formula; symmetry; system; functional; remark; substitution energy [eV]
Zr6VSb2; P31m; Pb substituting for Sb, 1 in 6; MS-PBEl; doubtful: it includes the strain energy of another functional's geometry; 1.21
Pd3B; Pnma; Ni substituting for Pd (14-fold site), 1 in 24; hybrid DFT (HSE06); -; 0.75